At the PET-OMAD-S (machine-learned potential) level, Mg3YSc3 (space group P6_3/m, hexagonal) shows an elastic stiffness constant C44 of 29.66 GPa, a Hill-averaged Poisson ratio of 0.252, a polycrystalline longitudinal sound velocity of 5.136 km s⁻¹, a S-wave velocity of the polycrystalline material of 2.958 km s⁻¹ and a Debye temperature from elastic constants of 338.5 K.

According to rVV10, an isolated sheet of TaMo3ReS10 (space group Cm, monoclinic) (1 layer) has a cleaving energy of 0.46 J/m2.

At the r²SCAN level, a neutral bismuth-on-magnesium antisite defect (4-fold site) in Mg4PdBi (space group C2/c, monoclinic) (24-atom cell) shows a maximum host-atom displacement of 0.636 Å.

According to r2SCAN+D3(BJ)-ATM, a neutral vacant nitrogen site (next to 2 Mg, 2 Sc and 1 Sn) in MgSc2SnN4 (space group Pmm2, orthorhombic) (32-atom cell) (remark: doubtful) has a net spin magnetization integrated over the cell of 0.111 μB and a largest on-site spin moment of 0.003 μB.

At the r²SCAN level, Zr substituting for Ca in CaCu2O3 (space group Pmmn) (1 in 8) (remark: doubtful) shows a substitutional energy of -2.09 eV.

At the optB86b-vdW level, HfIr2Zn(110) surface (space group Fm-3m, cubic) (6.6 Å film) shows a workfunction of 4.73 eV.

According to LDA, TaVCdBr6 (space group Cm) (remark: doubtful: it includes the strain energy of another functional's geometry) has a formation energy from the elements of -1.17 eV per atom.

At the GGA-PBEsol level, BiNiF6 (space group R-3, rhombohedral) shows a DOS near EF (about ±0.4 eV) of 0.344 states/eV per atom and a largest on-site spin moment of 0.888 μB.

According to GAM, HfCoGe2(100) surface (space group P4/nmm, tetragonal) (11.3 Å film) has a DOS near EF (about ±0.2 eV) of 0.544 states/eV per atom.

According to MS1, Ti4ZnAl11 (space group P4mm, tetragonal) has a DOS near EF (about ±0.4 eV) of 0.345 states/eV per atom.

At the AK13 level, KLiTe (space group P4/nmm) (remark: doubtful) shows a conduction-band effective mass of 0.74 m_e.

At the r2SCAN+rVV10 level, a neutral vacant nickel site in HfZrNi4 (space group F-43m, cubic) (24-atom cell, from the pure elements) shows a formation energy E_f of 2.73 eV.

At the rVV10 level, an isolated sheet of ZrTeSe4 (space group C2/m, monoclinic) (1 layer) shows a conduction band minimum below the vacuum level of 4.87 eV.

At the TASK level, a (010) film of Ca3Pd (about 10 Å thick) shows a workfunction of 2.43 eV.

At the r2SCAN+SOC level, Sc3Ag2RhGe3 (space group Amm2, orthorhombic) shows an atomic volume of 17.7 Å³ per atom.

According to r²SCAN, Gd3CuO6 (space group P-1) (remark: doubtful) has a directional harmonic mean hole mass ⟨1/mh*⟩⁻¹ of 1.377 m_e.

At the HSE06 level, a (110) slab of Sc3RuAg2 (about 9 Å thick (on the ordered crystal's own axes), with Cu for the outermost Ag) shows a theoretical Eg of 0.00 eV.

According to mBEEF, MoWCo4Ni2 (space group Cmmm, orthorhombic) has a DOS near EF (about ±0.4 eV) of 1.005 states/eV per atom and an excess enthalpy over a mechanical mixture of I4/mmm WCo2Ni and I4/mmm MoCo2Ni of -0.305 meV/atom.

According to HSE06, Hf2Zr2VN5 (space group C2/m) has a theoretical Eg of 0.00 eV.

At the MS0 level, neutral interstitial carbon in Ti3HfCN3 (space group Amm2, orthorhombic) (32-atom cell) shows a DOS near EF (about ±0.4 eV) of 0.321 states/eV per atom.

At the r²SCAN level, CsKH2Br4 (space group I422, tetragonal) shows a G_VRH of 4.11 GPa, a VRH Young's modulus of 11.08 GPa, an excess enthalpy over a mechanical mixture of I4/mcm KHBr2 and I4/mcm CsHBr2 of 15.88 meV/atom and a Hill-averaged Poisson ratio of 0.346.

At the r²SCAN level, a neutral vacant tantalum site in Ta4CoSi (space group I422, tetragonal) (24-atom cell) shows an average outward relaxation of the first-neighbor shell around the defect of -0.008 Å and a maximum host-atom displacement of 0.217 Å.

At the GGA-PBEsol level, lithium on the cadmium site in chalcopyrite CdGeAs2 (1 in 8) shows a substitutional energy of -0.12 eV.

According to r²SCAN, a neutral vacant oxygen site (site 4 of 6) in a sheet of HBiSe2O6 (30-atom cell, from the pure elements) has a formation energy E_f of 2.44 eV.

At the MS-B86bl level, RhCoCuAl3(010) surface (space group Amm2, orthorhombic) (10.4 Å film) shows a workfunction of 4.72 eV.

At the r²SCAN level, Ga substituting for Au in δ-AuSn (space group P63/mmc) (6.25% Ga) shows a unit cell dimension a of 4.383 Å, a lattice constant c of 5.555 Å, an avg. dopant–NN distance (8 neighbors) of 2.857 Å and a volumetric strain based on volume per atom of 0.452 %.

According to r2SCAN+rVV10, RuIrO4(110) surface (space group I4_1md, tetragonal) (6.7 Å film) has a DOS near EF (about ±0.2 eV) of 0.741 states/eV per atom.

At the r2SCAN+D3(BJ) level, ruthenium on the copper site in CuBC4N4 (space group P-43m, cubic) (1 in 4) shows a theoretical max. energy gap near EF of 1.892 eV and a theoretical HOMO-LUMO gap of 1.892 eV.

At the LDA level, the (111) surface of WO2 (space group Fm-3m) (14.1 Å film) shows a theoretical Eg of 0.00 eV.

At the r2SCAN+D3(BJ) level, P2Se3 (space group P2_1/c, monoclinic) shows a directional harmonic mean hole mass ⟨1/mh*⟩⁻¹ of 1.114 m_e.

At the SOGGA level, HfTiN (space group P3m1, trigonal) shows a DOS near EF (about ±0.2 eV) of 0.993 states/eV per atom and a Fermi-surface average of vF of 2.323 10⁵ m/s.

According to GGA-PBEsol, Ti2VSi3(010) surface (space group Amm2, orthorhombic) (3.7 Å film) (remark: doubtful) has a DOS near EF (about ±0.2 eV) of 0.962 states/eV per atom, a largest on-site spin moment of 0.525 μB and a DOS spin polarization near EF of -8.87 %.